Simulation summary

tetragonal Ag2SbAlSe4 (space group #82) by PBEsol+D3(BJ) -> lowest optical phonon frequency at Γ (imaginary shown as negative) -28.45 1/cm
anti-K2NiF4-type Ca4Bi2O, shear strain of +3% between the [100] and [001] directions by GGA-PBEsol -> lowest optical phonon frequency at Γ (imaginary shown as negative) 59.65 1/cm
monoclinic Cs5F4Br (space group #12) by PET-MAD-S 1.6 (machine-learned potential) -> lowest optical phonon frequency at Γ (imaginary shown as negative) 31.25 1/cm
Fe3Ge (space group Pm-3m), -1.6% biaxial strain in the (001) plane by GGA-PBEsol -> lowest optical phonon frequency at Γ (imaginary shown as negative) 173.2 1/cm
trigonal Ag2In3 (space group #164) by rev-vdW-DF2 -> lowest optical phonon frequency at Γ (imaginary shown as negative) 43.75 1/cm
monoclinic Na2LaBiS4 (space group #10), +1% strain applied along the [100] axis by r²SCAN -> lowest optical phonon frequency at Γ (imaginary shown as negative) 40.38 1/cm, direction-averaged optical dielectric constant 5.934, mean long-wavelength refractive index 2.436
tetragonal Pd2GeSi (space group #99) by PET-MAD-S 1.6 (machine-learned potential) -> lowest optical phonon frequency at Γ (imaginary shown as negative) 86.19 1/cm
orthorhombic TiNb2RuN4 (space group #25) by PET-OMAD-S (machine-learned potential) -> lowest optical phonon frequency at Γ (imaginary shown as negative) 134.2 1/cm